We ran DFT-PBEsol on Sn4WO11 (space group P-1) and found that its E_f is -1.8 eV atom⁻¹. We ran DFT-r2SCAN on K3Ta3O12B2 (space group P-62m, No. 189) and found that its E_f is -2.9 eV atom⁻¹. We ran r2SCAN+U on MnFeO2 (space group I-42d) and found that its E_f is -1.7 eV atom⁻¹. When Tl3Cu2V2O8 (space group P-1) is calculated with r2SCAN+U, the E_f is -1.6 eV atom⁻¹.